Computed values

rutile SnO2 (P42/mnm), vacancy of O, charge 0, atom: Sn with 5 O at 2.07 to 2.08 Å, 2.0 Å from the defect by r2SCAN ΔSCF (remark: such values missed their lab check, which had only other elements) → ΔBE(Sn 3d) vs. defect-free bulk -0.48 eV, Sn 3d BE shift due to initial-state effects, relative to the perfect lattice 0.16 eV, core-hole screening component of the tin 3d XPS chemical shift vs. the defect-free crystal -0.64 eV
wurtzite GaN, vacancy-Sn pair (Vac_N–Sn_Ga), charge 0, atom: Sn with 3 N at 2.11 to 2.17 Å, part of the defect by PBEsol ΔSCF on r2SCAN geometries (remark: such values missed their lab check, which had only other elements) → Sn 3d core-level binding energy shift relative to substitutional Sn on the Ga site in charge state +1 -1.23 eV
low quartz (SiO2), vacancy-Sn pair (Vac_Si–Sn_Si), charge 0, atom: Sn with 4 O at 1.91 to 2.02 Å, part of the defect by PBEsol ΔSCF on r2SCAN geometries (remark: such values missed their lab check, which had only other elements) → Sn 3d core-level binding energy shift relative to substitutional Sn on the Si site in charge state 0 0.05 eV
alpha-SnO (P4/nmm), vacancy of O, charge 0, atom: Sn with 3 O at 2.23 to 2.26 Å, 2.2 Å from the defect by HSE06 ΔSCF on r2SCAN geometries (remark: such values missed their lab check, which had only other elements) → ΔBE(Sn 3d) vs. defect-free bulk -0.45 eV
monoclinic HfO2 (P2_1/c, #14), Sn-F pair (Sn_Hf–F_O), charge +1, on the O site with 3 Hf at 2.04 to 2.14 Å, atom: Sn with 6 O at 2.03 to 2.26 Å and 1 F at 2.35 Å, part of the defect by HSE06 ΔSCF on r2SCAN geometries (remark: such values missed their lab check, which had only other elements) → Sn 3d core-level binding energy shift relative to substitutional Sn on the Hf site in charge state 0 0.51 eV
InGaZnO4 (P2/m, #10), vacancy-Sn pair (Vac_Ga–Sn_Ga), Ga and Zn ordered in rows, charge -2, atom: Sn with 5 O at 1.95 to 2.07 Å, part of the defect by PBEsol ΔSCF on r2SCAN geometries (remark: such values missed their lab check, which had only other elements) → Sn 3d core-level binding energy shift relative to substitutional Sn on the Ga site in charge state +1 -1.35 eV
diamond cubic Si (Fd-3m, #227), Sn-N pair (Sn_Si–N_Si), charge +1, atom: Sn with 1 N at 2.41 Å and 3 Si at 2.57 Å, part of the defect by r2SCAN ΔSCF (remark: such values missed their lab check, which had only other elements; one k-point can split like atoms by about 0.3 eV; less sure, as charge may have moved towards the hole) → Sn 3d core-level binding energy shift relative to substitutional Sn on the Si site in charge state 0 1.10 eV, final-state screening term in ΔEB(Sn 3d) relative to Sn_Si(q = 0) 0.03 eV